With WC, we obtain for AlCuSe2 (space group P63/mmc) a theoretical band gap of 0.93 eV. When AlCuSe2 (chalcopyrite, I-42d) is measured, the band gap is 2.65 eV (110 K, direct).